First-principles data

## In3Sc2YSe6 (C2/m)
r2SCAN+SOC results
ScInSe2–YInSe2 mixing energy (R-3m endmembers as reference): 5.194 meV atom⁻¹